Calculated properties

PBEsol+DMFT predicts that Mn6FeCo (P4/mmm) has a largest lasting moment of a d shell in the paramagnet of 0.696 μB and a largest instantaneous moment of a d shell of 2.161 μB.
HSE06 predicts that a neutral phosphorus monovacancy (site 4 of 4) in In7P4Sb3 (P1, No. 1) (calculated in a cell of 28 atoms) has a calculated gap between filled and empty levels of 0.000 eV.